Computed values

When an O vacancy near the interface of nitrided SiO2 on 4H-SiC(11-20) (at a depth of 3.4 Å in amorphous SiO₂ from interface 1, 2-fold coordinated by Si) is calculated with hybrid DFT (HSE06) (remark: one site in one model; a metastable level; this method missed its lab check; includes rebonding), the vertical transition level for charge +2 to +1 above the VBM of 4H-SiC is 2.87 eV, the relaxation energy after the vertical transition from charge +2 to +1 is 2.68 eV and the ΔQ = (Σ mi ΔR_i²)^½ between charge states +2 and +1 is 13.3 amu^½ Å.